Crystal; Symmetry; Case; Functional; Remark; m_e* [m0]
ordered Hf₀.₅Zr₀.₂₅Ti₀.₂₅O₂; I4̄2m; -2% uniaxial strain along [110]; DFT (r2SCAN); doubtful; 2.47
ordered ZrBr₂.₅Cl₁.₅; P1; +1.2% biaxial strain in the (010) plane; GLLB-SC; doubtful; 3.66